First-principles data

Task: estimate the N12 result for monoclinic CuAgGeS2Te in Cm, #8 ((010)-plane biaxial strain: -1.5%).
Answer: total energy per atom referenced to zero strain 3.870 meV/atom and average in-plane stress (σ_xx + σ_yy)/2 (tensile > 0) -1.650 GPa